Calculated properties

Q: What does PBEsol on HSE06 geometries give for N on O's site next to S on O's site in wurtzite ZnO (P63mc) (charge +2, spin 1/2, about C1 symmetry, nucleus: S with 1 N at 1.67 Å and 3 Zn at 2.33 to 2.38 Å, part of the defect, 1.67 Å from the atom with the most spin)?
A: The ³³S nuclear quadrupole coupling constant is 28.4 MHz and the Voronoi spin population of the atom is 0.305 electrons.

Q: What does r2SCAN on HSE06 geometries give for a nearest-neighbor Ti_Si–S_C pair in 4H-SiC (P63mc, hexagonal) (4H polytype, charge 0, spin 1, on the quasi-cubic site of C and the quasi-cubic site of Si, about C3v symmetry, nucleus: S with 3 Si at 2.16 to 2.17 Å and 1 Ti at 2.31 Å, part of the defect, 2.31 Å from the atom with the most spin)?
A: The ³³S nuclear quadrupole coupling constant is 9.41 MHz and the Voronoi spin population of the atom is 0.118 electrons.

Q: What does DD-PBE0 on HSE06 geometries give for S on Si's site next to Sb on Si's site in diamond cubic Si (Fd-3m) (charge 0, spin 1/2, about C3v symmetry, nucleus: S with 3 Si at 2.31 Å, part of the defect, 2.31 Å from the atom with the most spin) (remark: the cell is far too small for this state)?
A: The ³³S nuclear quadrupole coupling constant is 26.9 MHz and the Voronoi spin population of the atom is 0.032 electrons.

Task: estimate the HSE06 hybrid DFT result for S on O's site in MgO (Fm-3m) (charge +3, spin 1/2, about C1 symmetry, nucleus: S with 1 O at 1.69 Å and 6 Mg at 2.20 to 2.74 Å, part of the defect and with the most spin) (remark: this charge is never the stable one; the sign means little, as η is near 1).
Answer: ³³S nuclear quadrupole coupling constant -50.1 MHz and η_Q 0.94

Q: What does HSE06 hybrid DFT give for a nearest-neighbor S_P–S_P pair in zinc-blende GaP (F-43m, cubic) (charge +1, spin 1/2, about C2v symmetry, nucleus: S with 4 Ga at 2.38 to 2.53 Å, part of the defect, 2.53 Å from the atom with the most spin, mean of 2 alike) (remark: this charge is never the stable one)?
A: The ³³S nuclear quadrupole coupling constant is 6.29 MHz, the η_Q is 0.04, the Voronoi spin population of the atom is 0.105 electrons, the atomic s spin population ρ_s (PAW sphere) is 0.022 electrons, the l = 1 component of the spin population in the atom's PAW sphere is 0.040 electrons and the d contribution to the site's PAW-sphere spin magnetisation is 0.006 electrons.